Simulation summary

Formula  Space group  Case  Functional  D(E) averaged from about 0.2 eV below to about 0.2 eV above E<sub>F</sub> [states/eV per atom]
B2 AlCo  Pm-3m, cubic  (110) surface, t<sub>film</sub> = 10.0 Å  DFT-PBE  0.617